Simulation summary

The (100) facet of orthorhombic In5Sr in Cmmm (film thickness 7.0 Å) was studied in MACE-MPA-0 (machine-learned potential), where its surface energy equals 0.43 J/m².
Within mBJ, a niobium substitutional on magnesium (Nb(Mg)) in pyrite-type magnesium peroxide (substituted fraction x = 1/8) is found to have a net spin moment of the cell of 3 μB and a largest spin moment on one atom of 0.766 μB.
tetragonal BC3Ni8 in P422 was studied in BEEF-vdW, where its volume equals 8.8 Å³ per atom.
GdMnSi in P4/nmm was studied in r2SCAN meta-GGA, where its density of states within about 0.4 eV of the Fermi level equals 0.760 states/eV per atom, its spin polarisation near the Fermi level equals -26.10 % and its largest spin moment on one atom equals 7.287 μB.